Computed values

1. rock-salt TbSb: r2SCAN+rVV10 compression modulus 67 GPa
2. orthorhombic KBiF4 in Pnma: r2SCAN compression modulus 59 GPa
3. chalcopyrite MgSnSb2: r2SCAN compression modulus 40 GPa
4. triclinic GaVO3 in P-1: r2SCAN+U compression modulus 176 GPa